DFT results

With DFT-r2SCAN, we obtain for triclinic Ag<sub>2</sub>Sb<sub>2</sub>S<sub>5</sub> (space group P-1) a mean electron mass of 0.21 electron masses.
With r2SCAN+U, we obtain for Ca6Co5O15 (space group C2) a mean electron mass of 32.00 electron masses.